{"formula": "Rb6Cu2O5", "sg": "Cm", "xc": "DFT-r2SCAN", "m_e* (11° from [101]) [m₀]": 5.7, "m_e* (9° from [10−1]) [m₀]": 22, "electron m* (∥ b) [m₀]": 34}
{"formula": "PrNi2Sb2", "sg": "I4/mmm", "xc": "DFT-r2SCAN", "per-atom electron population of the occupied Sb(5p) states": 3.6, "occupied Sb 5p band center relative to the Fermi level [eV]": -4.13}
{"formula": "TiTe3O8", "sg": "Ia-3", "xc": "DFT-r2SCAN", "DOS effective mass m_d* of the conduction band [m₀]": 4.6, "effective density of states at the conduction band edge at 300 K [cm^-3]": 2.4e+20, "energy offset of the second conduction band from the first [eV]": 0.00, "effective mass of holes [m₀]": 6.2, "valence band DOS mass [m₀]": 12, "effective density of states for holes at T = 300 K [cm^-3]": 1e+21}
{"formula": "Mn6AlGe", "sg": "P4/mmm", "xc": "DFT-r2SCAN", "second-order elastic constant C11 [GPa]": 150, "second-order elastic constant C12 [GPa]": 66.5, "second-order elastic constant C13 [GPa]": 62.4, "second-order elastic constant C33 [GPa]": 183, "second-order elastic constant C44 [GPa]": 96.6, "second-order elastic constant C66 [GPa]": 95.3}
{"formula": "NiPt4Cu3", "sg": "I4/mmm", "xc": "DFT-r2SCAN", "E_form [eV/atom]": -0.15}
{"formula": "Rb2LiSrCl5", "sg": "Cmc2_1", "xc": "r2SCAN+rVV10", "volume [Å^3/atom]": 29.1}
{"formula": "C3H6LiO7P", "sg": "P-1", "xc": "r2SCAN+rVV10", "pressure derivative of the band gap [meV/GPa]": -77.0, "computed volume deformation potential of the band gap a_V [eV]": 1.28, "computed logarithmic volume derivative of the minimum direct bandgap [eV]": 0.94, "bulk modulus of elasticity [GPa]": 16.6}
{"formula": "Zn6Sb", "sg": "P4/mmm", "xc": "DFT-r2SCAN", "V_zz(Sb) [×10²¹ V/m²]": 15.0, "η of the EFG at Sb": 0.00, "absolute value of the nuclear quadrupole coupling constant of antimony [MHz]": 197, "maximum antimony nuclear quadrupole resonance (NQR) frequency [MHz]": 59.0}
{"formula": "SrLa4Al4TiO15", "sg": "Cmmm", "xc": "DFT-r2SCAN", "average QTAIM charge of Sr [e]": 1.62, "average QTAIM charge of La [e]": 2.16, "average QTAIM charge of Al [e]": 2.59, "average QTAIM charge of Ti [e]": 2.33, "average QTAIM charge of O [e]": -1.53}
{"formula": "RuAuZn2", "sg": "P4/mmm", "xc": "DFT-r2SCAN", "second-order elastic constant C11 [GPa]": 272, "second-order elastic constant C12 [GPa]": 122, "second-order elastic constant C13 [GPa]": 144, "second-order elastic constant C33 [GPa]": 221, "second-order elastic constant C44 [GPa]": 101, "second-order elastic constant C66 [GPa]": 82.0}
{"formula": "BaNiPuS3", "sg": "Cmcm", "xc": "DFT-r2SCAN", "density of states at the Fermi energy [per eV per atom]": 0.45}
{"formula": "CaInIrO6", "sg": "P-31c", "xc": "DFT-r2SCAN", "first-neighbor distance r(Ir–O) [Å]": 1.90, "first-neighbor distance r(In–O) [Å]": 2.16, "first-neighbor distance r(Ca–O) [Å]": 2.37}
{"formula": "Cu12Al3Si", "sg": "P4/mmm", "xc": "DFT-r2SCAN", "Drude plasma frequency [eV]": 7.70, "rms electron group velocity at E_F [×10⁵ m/s]": 10.0, "λ × ρ_0 [×10⁻¹⁶ Ω m²]": 8.53, "ω_p,min [eV]": 7.39, "highest plasma frequency ω_p in any direction [eV]": 7.85, "ρ × λ (best axis) [×10⁻¹⁶ Ω m²]": 8.13}
{"formula": "HgGe2I4", "sg": "R-3m", "xc": "r2SCAN+rVV10", "volume [Å^3/atom]": 35.7}
{"formula": "AcMo(BO3)2", "sg": "R-3", "xc": "r2SCAN+U", "electron mass m* in the basal (ab) plane [m₀]": 1.3, "m_e*[001] [m₀]": 1.8}
{"formula": "MgMnPd6", "sg": "P4/mmm", "xc": "DFT-r2SCAN", "max. atomic-sphere spin moment m_s [Bohr magnetons]": 4.16}